First-principles data

K3RbAg2Bi2 [Pm]; GGA-PBEsol (remark: doubtful); average high-frequency dielectric constant: 8.570; long-wavelength refractive index n∞ averaged over polarisation directions: 2.927
BeNa2SiSe4 [I-4]; r²SCAN; average high-frequency dielectric constant: 4.798; long-wavelength refractive index n∞ averaged over polarisation directions: 2.190; linear birefringence (e-ray index minus o-ray index): -0.012
cubic CsKRbIrH6 [F-43m]; GGA-PBEsol; average high-frequency dielectric constant: 3.639; long-wavelength refractive index n∞ averaged over polarisation directions: 1.908; linear birefringence (e-ray index minus o-ray index): 0.000
orthorhombic OsTeSe [Pmn2_1]; GGA-PBEsol (remark: doubtful); average high-frequency dielectric constant: 18.62; mean κ_lat (T = 300 K): 24.39 W/m·K; isotopically pure lattice thermal conductivity κ_pure at room temperature, averaged over x, y and z: 25.99 W/m·K; long-wavelength refractive index n∞ averaged over polarisation directions: 4.315
rhombohedral zinc indium tin oxide ZnIn2SnO6 [R-3]; GGA-PBEsol (remark: doubtful); average high-frequency dielectric constant: 4.933; mean κ_lat (T = 300 K): 5.249 W/m·K; lattice contribution to the thermal conductivity normal to the c axis at room temperature: 5.269 W/m·K; c-axis lattice thermal conductivity at room temperature: 5.208 W/m·K; isotopically pure lattice thermal conductivity κ_pure at room temperature, averaged over x, y and z: 5.269 W/m·K; long-wavelength refractive index n∞ averaged over polarisation directions: 2.221
rhombohedral InAl3P2As2 [R3m]; r2SCAN+D3(BJ); average high-frequency dielectric constant: 8.297; long-wavelength refractive index n∞ averaged over polarisation directions: 2.880; linear birefringence (e-ray index minus o-ray index): 0.025
tetragonal Mg2SeTe [I-42d]; GGA-PBEsol; average high-frequency dielectric constant: 5.273; long-wavelength refractive index n∞ averaged over polarisation directions: 2.296; linear birefringence (e-ray index minus o-ray index): 0.004
ZrSi3C4 [P-4m2]; GGA-PBEsol (remark: doubtful); average high-frequency dielectric constant: 10.69; long-wavelength refractive index n∞ averaged over polarisation directions: 3.269
tetragonal magnesium silver titanium selenide MgAg2TiSe4 [I-4]; GGA-PBEsol; average high-frequency dielectric constant: 8.848; long-wavelength refractive index n∞ averaged over polarisation directions: 2.975
tetragonal silver zinc aluminum sulfide AgZn2AlS4 [I-42m]; r2SCAN+D4; average high-frequency dielectric constant: 5.418; long-wavelength refractive index n∞ averaged over polarisation directions: 2.328; linear birefringence (e-ray index minus o-ray index): -0.032
tetragonal barium zinc tungsten oxide Ba2ZnWO6 [I4/mmm], lattice fixed to that of Sr2ZnWO6; HLE16; average high-frequency dielectric constant: 4.344; long-wavelength refractive index n∞ averaged over polarisation directions: 2.084; linear birefringence (e-ray index minus o-ray index): -0.001
trigonal Ge3Ga3Sb3Se2S [P31m]; r2SCAN+D3(BJ)-ATM (remark: doubtful); average high-frequency dielectric constant: 10.16; long-wavelength refractive index n∞ averaged over polarisation directions: 3.188